First-principles data

Formula & Method & Base-10 logarithm of the forward reaction rate constant in s⁻¹ at 200 °C & Base-10 logarithm of the forward reaction rate constant in s⁻¹ at 300 °C & Base-10 logarithm of the forward reaction rate constant in s⁻¹ at 400 °C & log₁₀(k_−1/s⁻¹), reverse step, per site with θ = 1 for each reacting adsorbate, T = 300 °C \\
\hline
decomposition of surface-bound CHCHCHCHCH to surface-bound CHCHCHCHC and hydrogen adatom on Ru(10-11) & harmonic transition-state theory on RPBE//rev-vdW-DF2 & 10.6 & 11.1 & 11.4 & 5.1 \\